Relaxed structures from a DFT study of interstitial H near the interface of Si3N4 on Si(111)

They can include metastable forms and reference structures, such as a clean host or a free molecule. Learned potentials proposed many of the starting structures, and made any amorphous part.

A periodic cell (H26N83Si172, charge -1), relaxed in r2SCAN:
281
Lattice="11.5491 0 0 0 13.3358 0 -0.9832 0.6514 26.3475" pbc="T T T"
Si 7.389 6.535 0.338
Si 1.612 3.412 0.493
Si 11.107 6.706 0.454
Si 3.608 6.94 0.572
Si 11.235 0.348 0.749
Si 5.267 3.607 0.702
Si 1.805 10.182 0.661
Si 3.5 0.186 0.783
Si 5.791 10.161 0.765
Si 9.356 10.318 0.936
Si 9.338 3.441 0.991
Si 7.484 0.205 1.156
Si 1.622 5.72 1.162
Si 11.319 9.028 1.252
Si 5.441 5.767 1.503
Si 7.66 8.808 1.502
Si 3.722 9.117 1.452
Si 1.577 12.401 1.49
Si 5.478 12.387 1.548
Si 3.482 2.389 1.566
Si 7.262 2.498 1.594
Si 9.259 5.748 1.571
Si 11.318 2.456 1.711
Si 9.444 12.48 1.816
H 8.842 7.824 2.03
Si 1.659 5.723 3.655
Si 11.301 9.039 3.71
Si 3.628 9.075 3.811
Si 3.553 2.431 3.91
Si 7.381 2.449 3.934
Si 9.344 5.735 3.908
Si 5.52 5.793 3.869
Si 7.428 9.106 3.867
Si 1.625 12.42 3.862
Si 5.473 12.45 3.89
Si 11.303 2.418 4.021
Si 9.416 12.428 4.098
Si 1.676 7.938 4.525
Si 3.568 4.668 4.617
Si 9.367 7.98 4.607
Si 3.565 11.295 4.606
Si 1.667 1.288 4.736
Si 5.476 1.324 4.705
Si 9.328 1.341 4.748
Si 7.415 4.653 4.706
Si 11.307 4.662 4.65
Si 5.524 8.004 4.685
Si 11.323 11.235 4.682
Si 7.398 11.327 4.667
Si 1.689 7.93 6.923
Si -0.253 4.635 7.015
Si 3.586 4.628 7.009
Si 7.439 4.641 7.049
Si 5.508 7.973 7.032
Si 9.38 7.961 6.971
Si -0.236 11.291 7.022
Si 3.59 11.296 6.95
Si 7.41 11.329 7.017
Si 1.676 1.294 7.083
Si 5.511 1.315 7.057
Si 9.337 1.314 7.098
Si 1.688 10.163 7.713
Si 9.349 10.194 7.712
Si -0.265 0.198 7.837
Si 1.654 3.533 7.844
Si 3.597 6.83 7.805
Si -0.239 6.851 7.76
Si 7.436 6.865 7.789
Si 5.495 10.207 7.802
Si 3.609 13.491 7.794
Si 7.404 0.195 7.891
Si 5.527 3.538 7.857
Si 9.358 3.528 7.863
Si 1.691 10.191 10.036
Si 9.352 10.192 10.032
Si -0.23 6.831 10.106
Si 7.417 6.843 10.137
Si 3.631 13.476 10.128
Si 1.647 3.532 10.221
Si 5.567 3.526 10.245
Si 9.346 3.496 10.24
Si 3.623 6.797 10.171
Si 5.494 10.202 10.163
Si -0.256 13.564 10.208
Si 7.4 13.511 10.275
Si -0.251 9.09 10.714
Si 3.61 2.371 10.829
Si 3.558 9.037 10.837
Si 7.445 9.078 10.837
Si 9.356 5.755 10.874
Si 1.692 12.406 10.871
Si 9.371 12.38 10.883
Si 1.682 5.766 11.013
Si -0.28 2.455 11.114
Si 5.549 5.738 11.109
Si 5.472 12.375 11.115
Si 7.446 2.371 11.173
Si -0.272 9.088 13
Si 3.604 2.356 13.123
Si 3.479 9.052 13.149
Si 9.357 5.814 13.192
Si 7.401 9.088 13.155
Si 9.384 12.351 13.204
Si 1.673 12.456 13.207
Si 1.776 5.81 13.401
Si -0.297 2.578 13.549
Si 7.47 2.319 13.646
Si 5.597 5.739 13.556
Si 5.403 12.325 13.554
Si 9.368 8.056 13.874
Si -0.196 11.258 13.886
Si 1.662 1.368 14.021
Si 5.437 8.095 13.999
Si 7.453 11.252 14.022
Si 3.643 4.482 14.086
Si 1.532 8.067 14.073
Si -0.252 5.041 14.204
Si 3.39 11.129 14.173
Si 9.538 1.071 14.293
Si 5.315 1.218 14.333
Si 7.64 4.664 14.345
H 7.638 11.046 15.492
N 9.685 8.231 15.592
N 5.389 8.703 15.622
N 0.154 11.227 15.626
N 1.946 1.449 15.733
N 3.525 3.873 15.687
H 7.096 2.135 15.787
N -0.541 5.874 15.824
N 1.041 8.434 15.798
N 3.002 10.46 15.815
N 9.854 13.588 15.854
N 8.102 4.807 16.042
H 9.372 9.12 15.972
N 4.774 1.23 16.066
H 6.144 8.362 16.215
Si 3.334 2.235 16.307
Si -0.42 7.619 16.312
Si 1.332 10.11 16.322
H 1.531 0.767 16.373
Si 9.73 5.003 16.646
Si 4.303 9.573 16.625
H -0.289 3.165 16.659
Si -0.579 12.4 16.658
N 7.159 2.238 16.8
N 10.288 3.379 16.85
Si 8.766 13.356 17.189
Si 7.111 3.93 17.258
Si 4.026 4.385 17.273
N 7.045 13.005 17.257
Si 5.943 1.144 17.37
N 5.633 4.604 17.496
H 3.226 7.629 17.502
H 8.203 7.842 17.531
H 3.521 12.423 17.573
H 1.995 5.424 17.659
N 5.222 10.569 17.672
N 9.672 11.9 17.654
N 0.653 13.055 17.734
N 3.658 8.504 17.787
N 3.25 2.864 17.887
N 2.935 5.523 18.027
N 10.849 8.152 18.044
N 1 10.4 18.022
Si 6.617 11.498 18.031
H 0.316 0.557 18.204
N 9.596 5.795 18.171
Si 9.656 2.703 18.282
N 9.388 1.031 18.428
Si 9.29 7.42 18.405
N 7.856 10.351 18.52
N 3.226 12.157 18.508
N 8.181 3.598 18.633
Si 1.561 11.935 18.712
H 10.089 5.358 18.942
N 5.132 1.423 19.011
Si 0.097 9.334 19.037
Si 9.25 11.205 19.129
H 0.167 3.493 19.16
Si 4.46 11.152 19.176
N 6.135 8.104 19.348
Si 4.442 8.37 19.293
Si 3.754 2.538 19.447
N -0.585 2.871 19.43
H 7.337 1.059 19.539
N 5.894 12.062 19.476
Si 3.078 5.565 19.738
Si 7.349 9.244 19.67
Si 8.698 0.655 19.939
H 1.641 1.683 19.921
N 8.483 7.768 19.99
N 10.354 10.152 19.998
N 3.716 7.11 20.139
Si 7.8 4.166 20.166
Si 5.589 13.577 20.17
N 4.062 4.142 20.254
N 6.609 5.399 20.268
N 1.194 8.991 20.35
N 4.138 9.805 20.259
N 8.599 12.317 20.304
N 1.513 11.96 20.444
N 2.438 1.956 20.491
N 1.528 6.096 20.526
Si 6.829 7 20.452
Si 2.211 7.676 20.827
H 9.08 7.873 20.82
N 9.299 4.508 20.918
Si 10.386 3.14 21.006
N 9.178 1.799 21.152
N 6.781 3.223 21.218
Si 5.506 4.39 21.201
N 7.203 9.925 21.206
N 4.379 12.945 21.265
Si 1.372 10.479 21.372
N 6.575 0.643 21.567
Si 2.777 12.502 21.623
Si 7.746 11.536 21.71
N 0.351 3.9 21.783
Si 10.224 10.096 21.778
Si 0.675 5.562 21.902
Si 7.617 1.949 21.972
Si 3.781 9.636 22.036
N 6.521 7.343 22.117
Si 2.072 1.945 22.209
N 2.753 10.924 22.335
N 2.741 8.247 22.37
Si 9.438 5.029 22.508
N -0.83 6.198 22.511
Si 6.609 8.96 22.54
N 0.159 10.431 22.514
N 9.13 11.16 22.591
Si 5.498 13.125 22.576
N 9.619 8.69 22.737
N 5.173 4.969 22.833
N 2.425 13.661 22.773
N 6.541 11.878 23.006
H 2.621 5.484 23.1
N 5.09 9.541 23.066
N 0.599 1.908 23.194
N 3.334 2.68 23.236
N 8.057 5.495 23.278
N 1.699 5.881 23.279
Si 6.449 6.083 23.348
N 9.956 3.603 23.389
Si 0.105 3.516 23.49
Si 10.485 7.469 23.641
N 7.819 1.896 23.666
Si 1.982 7.542 23.775
Si 8.918 9.911 23.782
Si 3.301 1.066 24.032
Si 4.387 3.847 23.989
N 4.968 13.9 24.01
N 0.43 8.202 24.122
N 7.305 9.513 24.066
Si 5.966 10.637 24.082
Si 0.207 9.943 24.178
Si 6.36 1.527 24.561
Si 9.124 2.674 24.587
Si 0.589 1.708 24.908
N 5.607 2.99 24.85
N 10.185 10.163 24.892
Si 8.331 5.7 24.969
H 3.912 7.976 24.972
H 2.066 11.156 24.975
N 6.685 6.391 25.08
N 9.659 6.88 25.105
N 0.638 3.492 25.16
H 6.282 3.669 25.199
N 2.963 7.67 25.17
H 3.325 5.539 25.311
N 1.153 10.827 25.264
H 10.136 11.083 25.312
H 4.987 12.224 25.26
N 2.169 0.995 25.388
N 10.351 1.476 25.356
N 3.858 4.68 25.378
N 5.104 11.221 25.404
N 8.537 4.045 25.58
H 7.664 13.329 25.619
H 8.166 11.345 25.839
N 7.067 0.772 25.868

A periodic cell (H26N83Si172, charge +1), relaxed in r2SCAN:
281
Lattice="11.5491 0 0 0 13.3358 0 -0.9832 0.6514 26.3475" pbc="T T T"
Si 7.393 6.188 0.408
Si 11.131 6.698 0.435
Si 1.621 3.417 0.474
Si 3.595 6.953 0.538
Si 1.79 10.202 0.644
Si 11.255 0.348 0.734
Si 5.273 3.589 0.683
H 7.488 7.913 0.71
Si 5.622 10.306 0.713
Si 3.482 0.224 0.776
Si 9.402 10.35 0.939
Si 9.364 3.372 0.995
Si 7.499 0.212 1.141
Si 1.633 5.714 1.172
Si 11.328 9.011 1.257
Si 5.374 5.755 1.536
Si 3.681 9.116 1.461
Si 1.581 12.41 1.502
Si 3.472 2.413 1.582
Si 7.266 2.498 1.606
Si 9.351 5.65 1.595
Si 7.477 9.271 1.634
Si 5.452 12.482 1.561
Si 11.356 2.44 1.725
Si 9.464 12.513 1.829
Si 1.671 5.718 3.663
Si 11.334 9.041 3.72
Si 3.637 9.082 3.822
Si 3.56 2.417 3.925
Si 7.39 2.438 3.946
Si 9.347 5.734 3.937
Si 5.521 5.769 3.9
Si 1.636 12.42 3.873
Si 5.483 12.442 3.903
Si 11.314 2.408 4.034
Si 7.459 9.037 3.957
Si 9.441 12.425 4.107
Si 1.695 7.926 4.542
Si 3.564 4.647 4.64
Si 3.574 11.297 4.625
Si 5.486 1.317 4.724
Si 7.42 4.641 4.723
Si 11.321 4.656 4.658
Si 5.505 7.972 4.705
Si 9.43 7.965 4.651
Si 11.342 11.232 4.7
Si 7.426 11.323 4.663
Si 1.675 1.281 4.757
Si 9.338 1.338 4.765
Si 1.699 7.928 6.939
Si -0.252 4.629 7.025
Si 3.591 4.622 7.029
Si 9.392 7.953 7.01
Si -0.227 11.287 7.038
Si 3.596 11.293 6.968
Si 7.417 11.312 7.025
Si 1.683 1.288 7.101
Si 5.516 1.309 7.073
Si 9.343 1.306 7.112
Si 7.445 4.634 7.067
Si 5.514 7.968 7.054
Si 1.695 10.159 7.728
Si 9.359 10.191 7.727
Si -0.224 6.841 7.776
Si 3.601 6.824 7.819
Si 7.441 6.856 7.803
Si 5.499 10.202 7.816
Si 3.614 13.486 7.81
Si -0.259 0.194 7.852
Si 1.657 3.528 7.855
Si 5.531 3.531 7.871
Si 9.364 3.52 7.876
Si 7.409 13.522 7.895
Si 1.696 10.185 10.05
Si 9.357 10.185 10.047
Si -0.223 6.824 10.121
Si 3.637 13.469 10.142
Si 1.65 3.527 10.232
Si 3.63 6.792 10.185
Si 7.422 6.837 10.152
Si 5.501 10.196 10.178
Si -0.251 13.558 10.222
Si 5.572 3.52 10.257
Si 9.351 3.488 10.252
Si 7.405 13.497 10.283
Si -0.246 9.083 10.722
Si 3.614 2.366 10.834
Si 3.563 9.031 10.847
Si 7.45 9.072 10.847
Si 9.362 5.747 10.879
Si 1.697 12.4 10.881
Si 9.376 12.373 10.891
Si 1.689 5.759 11.023
Si -0.275 2.448 11.124
Si 5.554 5.73 11.117
Si 5.478 12.368 11.127
Si 7.45 2.361 11.177
Si -0.27 9.079 13.008
Si 3.607 2.349 13.128
Si 9.361 5.807 13.196
Si 3.483 9.046 13.158
Si 7.404 9.081 13.165
Si 9.388 12.342 13.212
Si 1.677 12.449 13.216
Si 1.784 5.804 13.408
Si 7.474 2.309 13.649
Si -0.294 2.573 13.556
Si 5.599 5.733 13.562
Si 5.408 12.316 13.565
Si 9.37 8.048 13.88
Si -0.192 11.25 13.889
Si 1.665 1.362 14.025
Si 5.44 8.087 14.005
Si 7.458 11.245 14.03
Si 3.648 4.474 14.088
Si 1.536 8.059 14.079
Si -0.246 5.033 14.203
Si 3.394 11.122 14.18
Si 9.541 1.065 14.295
Si 5.317 1.21 14.336
Si 7.64 4.657 14.342
H 7.647 11.037 15.499
N 9.687 8.222 15.597
N 5.393 8.69 15.629
N 0.158 11.217 15.628
N 1.948 1.443 15.735
N 3.534 3.864 15.688
H 7.096 2.127 15.784
N -0.537 5.866 15.82
N 1.045 8.425 15.802
N 3.007 10.451 15.82
N 9.855 13.576 15.852
N 8.096 4.805 16.038
H 9.375 9.113 15.975
N 4.776 1.22 16.068
H 6.147 8.346 16.221
Si 3.337 2.227 16.31
Si -0.417 7.61 16.314
Si 1.336 10.101 16.326
H 1.535 0.758 16.374
H -0.294 3.16 16.641
Si 9.726 4.999 16.633
Si 4.306 9.563 16.629
Si -0.575 12.391 16.659
N 7.161 2.232 16.797
N 10.281 3.372 16.826
Si 8.768 13.343 17.186
Si 7.109 3.925 17.253
Si 4.031 4.379 17.273
N 7.047 12.996 17.264
Si 5.947 1.136 17.368
N 5.636 4.598 17.51
H 3.229 7.62 17.507
H 8.192 7.835 17.535
H 3.525 12.421 17.582
H 2 5.421 17.658
N 5.226 10.558 17.68
N 9.676 11.89 17.655
N 0.656 13.048 17.735
N 3.661 8.496 17.794
N 3.253 2.857 17.889
N 2.94 5.517 18.027
N 10.849 8.143 18.049
N 1.002 10.393 18.027
Si 6.619 11.489 18.036
H 0.325 0.555 18.199
N 9.595 5.788 18.163
Si 9.654 2.694 18.258
N 9.392 1.023 18.42
Si 9.287 7.414 18.399
N 7.858 10.344 18.53
N 3.229 12.151 18.515
N 8.183 3.589 18.627
Si 1.562 11.93 18.713
H 10.157 5.378 18.901
N 5.14 1.416 19.014
Si 0.096 9.327 19.038
H 0.176 3.488 19.118
Si 9.254 11.198 19.129
Si 4.462 11.142 19.176
Si 4.446 8.361 19.297
Si 3.763 2.528 19.444
N -0.575 2.869 19.397
N 6.138 8.098 19.366
N 5.898 12.049 19.488
H 7.348 1.057 19.55
Si 3.085 5.558 19.735
Si 7.353 9.239 19.68
Si 8.712 0.647 19.933
H 1.639 1.701 19.918
N 8.486 7.76 19.996
N 10.353 10.145 20.005
N 3.722 7.102 20.147
Si 7.805 4.158 20.156
Si 5.596 13.568 20.169
N 4.065 4.134 20.261
N 6.618 5.394 20.282
N 4.139 9.797 20.267
N 8.607 12.31 20.308
N 1.191 8.986 20.356
N 1.514 11.956 20.449
N 2.444 1.945 20.492
N 1.53 6.093 20.518
Si 6.839 6.995 20.458
Si 2.212 7.671 20.819
H 9.093 7.861 20.817
N 9.302 4.494 20.914
Si 10.398 3.135 20.966
N 9.198 1.794 21.148
N 6.789 3.212 21.215
Si 5.513 4.377 21.194
N 7.205 9.917 21.221
N 4.381 12.952 21.272
Si 1.369 10.476 21.372
N 6.589 0.63 21.573
Si 2.779 12.495 21.622
Si 7.743 11.538 21.708
N 0.341 3.899 21.77
Si 10.217 10.099 21.778
Si 0.673 5.559 21.884
Si 7.632 1.941 21.959
Si 3.777 9.63 22.033
N 6.533 7.333 22.139
Si 2.084 1.93 22.202
N 2.751 10.917 22.341
N 2.737 8.238 22.37
Si 9.454 5.017 22.495
N -0.83 6.201 22.5
N 0.153 10.429 22.518
Si 6.607 8.954 22.551
N 9.122 11.159 22.603
Si 5.501 13.123 22.574
N 5.193 4.952 22.842
N 9.611 8.689 22.752
N 2.431 13.651 22.782
N 6.535 11.87 23.015
H 2.611 5.475 23.092
N 5.081 9.526 23.079
N 0.612 1.912 23.187
N 3.344 2.673 23.24
N 8.074 5.485 23.286
N 1.688 5.869 23.276
Si 6.466 6.057 23.336
N 9.971 3.621 23.417
Si 0.117 3.52 23.477
Si 10.489 7.468 23.628
N 7.829 1.898 23.661
Si 1.974 7.535 23.759
Si 8.908 9.911 23.788
Si 3.312 1.06 24.029
Si 4.399 3.833 23.984
N 4.979 13.898 24.019
N 0.426 8.199 24.134
N 7.293 9.51 24.095
Si 5.949 10.635 24.076
Si 0.197 9.94 24.172
Si 6.373 1.524 24.553
Si 9.143 2.657 24.576
Si 0.603 1.708 24.893
N 5.615 2.983 24.87
H 3.907 7.981 24.944
N 10.176 10.171 24.908
H 2.023 11.216 24.943
Si 8.387 5.656 24.961
N 6.723 6.336 25.123
N 9.675 6.864 25.108
N 0.654 3.489 25.156
H 6.3 3.662 25.196
N 2.965 7.664 25.156
H 4.998 12.266 25.204
H 3.314 5.523 25.302
N 1.141 10.833 25.259
H 10.146 11.123 25.256
N 2.175 0.994 25.386
N 10.368 1.467 25.35
N 3.876 4.683 25.373
N 5.071 11.26 25.383
N 8.556 4.017 25.595
H 7.682 13.327 25.609
N 7.083 0.767 25.862
H 8.124 11.312 25.851

A periodic cell (H26N83Si172, charge -1), relaxed in r2SCAN:
281
Lattice="11.5491 0 0 0 13.3358 0 -0.9832 0.6514 26.3475" pbc="T T T"
Si 7.25 6.685 0.23
Si 1.619 3.411 0.497
Si 11.101 6.683 0.465
Si 3.591 6.923 0.586
Si 11.241 0.334 0.748
Si 5.29 3.646 0.711
Si 1.792 10.186 0.673
Si 3.506 0.211 0.792
Si 5.725 10.216 0.767
Si 9.356 3.428 0.987
Si 9.308 10.256 0.986
Si 7.5 0.204 1.163
Si 1.613 5.716 1.178
Si 11.309 9.008 1.27
Si 9.199 5.737 1.491
Si 5.456 5.814 1.531
Si 3.7 9.11 1.461
Si 1.586 12.409 1.5
Si 3.498 2.417 1.572
Si 7.273 2.503 1.594
Si 7.486 8.89 1.552
Si 5.472 12.423 1.558
Si 11.329 2.443 1.714
Si 9.452 12.45 1.814
Si 1.659 5.719 3.662
Si 11.325 9.037 3.728
Si 9.322 5.76 3.845
Si 3.645 9.077 3.822
Si 3.56 2.427 3.918
Si 7.391 2.455 3.936
Si 5.51 5.782 3.885
Si 7.462 9.071 3.893
Si 1.636 12.423 3.872
Si 5.491 12.443 3.901
Si 11.308 2.422 4.023
Si 9.433 12.429 4.096
Si 1.695 7.932 4.539
Si 3.562 4.659 4.634
Si 11.285 4.678 4.625
Si 9.4 7.971 4.637
Si 3.577 11.297 4.618
Si 1.672 1.291 4.745
Si 5.489 1.323 4.711
Si 7.42 4.664 4.703
Si 5.533 7.987 4.699
Si 11.336 11.236 4.693
Si 7.426 11.314 4.666
Si 9.335 1.342 4.752
Si 1.699 7.928 6.935
Si -0.262 4.637 7
Si 3.587 4.624 7.021
Si 7.448 4.64 7.048
Si 5.516 7.974 7.045
Si 9.391 7.953 6.995
Si -0.227 11.29 7.031
Si 3.598 11.296 6.961
Si 7.419 11.323 7.02
Si 1.682 1.294 7.09
Si 5.518 1.313 7.062
Si 9.343 1.311 7.101
Si 1.696 10.161 7.723
Si 9.358 10.191 7.721
Si -0.259 0.198 7.846
Si 1.648 3.535 7.843
Si -0.227 6.844 7.772
Si 3.605 6.827 7.816
Si 7.441 6.86 7.801
Si 5.503 10.206 7.813
Si 3.615 13.491 7.802
Si 5.533 3.537 7.861
Si 9.362 3.526 7.868
Si 7.411 13.526 7.894
Si 1.699 10.187 10.045
Si 9.361 10.187 10.042
Si -0.22 6.824 10.117
Si 7.425 6.838 10.148
Si 3.639 13.474 10.136
Si 1.648 3.53 10.223
Si 5.575 3.522 10.25
Si 9.353 3.492 10.246
Si 3.633 6.793 10.183
Si 5.503 10.198 10.174
Si -0.249 13.56 10.217
Si 7.408 13.504 10.28
Si -0.242 9.085 10.723
Si 3.615 2.37 10.833
Si 3.566 9.032 10.847
Si 7.454 9.073 10.847
Si 9.365 5.749 10.883
Si 1.7 12.402 10.88
Si 9.379 12.374 10.891
Si 1.691 5.76 11.024
Si -0.274 2.451 11.124
Si 5.558 5.731 11.119
Si 5.48 12.371 11.124
Si 7.452 2.365 11.179
Si -0.263 9.081 13.009
Si 3.612 2.351 13.13
Si 9.368 5.808 13.202
Si 3.489 9.045 13.158
Si 7.41 9.081 13.164
Si 9.394 12.343 13.212
Si 1.683 12.449 13.216
Si 1.787 5.803 13.411
Si -0.289 2.571 13.56
Si 5.608 5.731 13.567
Si 5.413 12.318 13.562
Si 7.48 2.311 13.653
Si 9.378 8.05 13.883
Si -0.186 11.251 13.895
Si 1.671 1.361 14.031
Si 5.447 8.087 14.008
Si 7.463 11.246 14.03
Si 3.653 4.475 14.096
Si 1.541 8.059 14.083
Si -0.242 5.034 14.215
Si 3.4 11.121 14.183
Si 9.547 1.063 14.303
Si 5.324 1.211 14.341
Si 7.653 4.655 14.355
H 7.649 11.04 15.5
N 9.695 8.223 15.601
N 5.399 8.691 15.632
N 0.164 11.219 15.634
N 1.956 1.442 15.741
N 3.537 3.864 15.696
H 7.104 2.122 15.793
N -0.53 5.866 15.835
N 1.051 8.426 15.806
N 3.012 10.45 15.824
N 9.862 13.577 15.862
N 8.118 4.792 16.05
H 9.38 9.111 15.982
N 4.784 1.222 16.073
H 6.153 8.35 16.225
Si 3.345 2.227 16.317
Si -0.41 7.611 16.323
Si 1.342 10.102 16.332
H 1.539 0.762 16.382
Si 4.312 9.563 16.636
H -0.27 3.158 16.675
Si 9.744 4.991 16.66
Si -0.57 12.39 16.668
N 7.172 2.223 16.806
N 10.306 3.369 16.863
Si 8.774 13.346 17.197
Si 7.126 3.915 17.265
Si 4.041 4.376 17.282
N 7.054 12.992 17.265
Si 5.954 1.133 17.379
N 5.65 4.59 17.501
H 3.24 7.616 17.513
H 8.216 7.835 17.541
H 3.531 12.415 17.582
H 2.013 5.418 17.667
N 5.231 10.559 17.681
N 9.681 11.889 17.661
N 0.662 13.047 17.744
N 3.67 8.493 17.797
N 3.263 2.856 17.896
N 2.953 5.516 18.035
N 1.01 10.392 18.031
Si 6.627 11.486 18.041
N 10.86 8.144 18.052
H 0.323 0.547 18.216
N 9.606 5.786 18.182
Si 9.672 2.689 18.294
N 9.399 1.018 18.435
Si 9.301 7.411 18.416
N 7.865 10.339 18.529
N 3.235 12.149 18.517
N 8.195 3.584 18.64
Si 1.57 11.928 18.723
N 5.144 1.412 19.019
H 10.074 5.342 18.964
Si 0.107 9.325 19.048
Si 9.259 11.194 19.138
H 0.177 3.48 19.178
Si 4.468 11.142 19.186
Si 4.454 8.361 19.305
N -0.57 2.85 19.444
N 6.147 8.093 19.362
H 7.348 1.047 19.547
Si 3.769 2.53 19.456
N 5.903 12.051 19.484
Si 3.093 5.557 19.747
Si 7.36 9.235 19.682
Si 8.708 0.642 19.947
H 1.654 1.683 19.93
N 8.496 7.759 20.001
N 10.363 10.143 20.007
Si 7.814 4.153 20.173
N 3.729 7.103 20.151
Si 5.599 13.565 20.18
N 4.077 4.134 20.262
N 6.625 5.388 20.277
N 4.144 9.796 20.268
N 8.607 12.305 20.312
N 1.202 8.983 20.361
N 2.455 1.947 20.499
N 1.54 6.09 20.528
Si 6.843 6.989 20.466
N 1.523 11.953 20.455
Si 2.221 7.668 20.837
H 9.093 7.864 20.83
N 9.315 4.494 20.919
Si 10.399 3.123 21.022
N 9.19 1.784 21.16
N 6.794 3.208 21.223
Si 5.522 4.381 21.212
N 7.213 9.916 21.217
N 4.391 12.935 21.276
Si 1.378 10.472 21.384
N 6.59 0.626 21.576
Si 2.788 12.494 21.635
Si 7.752 11.528 21.723
N 0.369 3.891 21.784
Si 10.231 10.09 21.788
Si 0.686 5.554 21.901
Si 7.63 1.935 21.978
Si 3.787 9.627 22.046
N 6.54 7.332 22.131
Si 2.091 1.94 22.217
N 2.76 10.915 22.346
N 2.747 8.237 22.382
Si 9.455 5.018 22.508
N -0.819 6.191 22.51
N 0.164 10.43 22.526
Si 6.617 8.95 22.551
N 9.138 11.154 22.602
Si 5.51 13.113 22.588
N 9.627 8.683 22.746
N 5.195 4.959 22.843
N 2.443 13.656 22.784
N 6.549 11.866 23.027
H 2.624 5.471 23.113
N 5.1 9.539 23.066
N 0.619 1.903 23.2
N 3.35 2.678 23.247
N 8.08 5.473 23.285
N 1.701 5.87 23.282
N 9.976 3.582 23.378
Si 6.476 6.071 23.368
Si 0.126 3.512 23.492
Si 10.494 7.458 23.646
N 7.834 1.882 23.671
Si 1.983 7.531 23.786
Si 8.923 9.902 23.791
Si 3.318 1.063 24.041
Si 4.406 3.846 23.999
N 4.983 13.899 24.019
N 0.433 8.199 24.125
N 7.314 9.504 24.077
Si 5.966 10.619 24.099
Si 0.206 9.936 24.189
Si 6.376 1.523 24.568
Si 9.149 2.654 24.585
Si 0.604 1.702 24.911
N 5.625 2.986 24.863
N 10.183 10.156 24.909
Si 8.354 5.673 24.984
H 3.914 7.898 25.035
H 2.055 11.162 24.99
N 6.729 6.349 25.105
N 9.683 6.861 25.11
N 0.647 3.486 25.166
H 6.298 3.669 25.208
N 2.939 7.64 25.191
H 3.354 5.554 25.308
N 1.145 10.826 25.279
H 10.133 11.079 25.322
H 5.014 12.236 25.257
N 2.183 0.994 25.396
N 10.372 1.456 25.356
N 3.877 4.688 25.383
N 5.104 11.231 25.415
N 8.577 4.013 25.584
H 7.665 13.309 25.624
H 5.443 8.287 25.719
N 7.078 0.76 25.875
H 8.116 11.248 25.884
